Simulation summary

[PBEsol ΔSCF on r2SCAN+rVV10 geometries] surface-hydroxylated m-ZrO₂(1̄11) (4.5 OH_br/nm²), surface Zr atom (bonded to 6 O, and to O of the adsorbate; 1.2 Å below the adsorbate-free surface's top heavy atom) beside intact adsorbed benzaldehyde, coverage 0.75 per nm² (remark: its lab check passed, but had no case like this; its calibration, in a metal, may not carry over; a bond of the surface opens; less sure for a transition metal in a compound): binding energy E_b of the zirconium 3d5/2 level with respect to the vacuum level of the surface without adsorbates (calibrated to one measured line) = 185.95 eV